{"formula": "amorphous Y2Si2O7 network", "case": "one Ne atom, at one cell's bottleneck, in a ring of 2 Y, 2 Si and 4 O atoms, centred 1.51 Å from the nearest atom of the undisturbed glass, closest contact Ne to O 2.22 Å", "xc": "r²SCAN+rVV10", "remark": "a learned potential made the glass; bonds of the glass change", "length of the diffusive jump over the energy barrier [angstrom]": 5.6, "max net atomic shift over the hop (glass atoms only) [angstrom]": 0.3, "Em of that single hop from its higher-energy site (coarser settings) [eV]": 1.50, "Em of that single hop from its lower-energy site (coarser settings) [eV]": 1.77}